Computed values

r2SCAN+U run on Ni2Sc2O7 (space group Fd-3m) finished: highest lattice vibrational frequency = 766 cm⁻¹, phonon band center = 424 cm⁻¹, ΘD from the first moment of the phonon DOS = 814 K, max. phononic bandgap width = 0 cm⁻¹, vibrational zero-point energy = 78.9 meV per atom, constant-volume specific heat (Cv, 298 K) = 0.604 J/g·K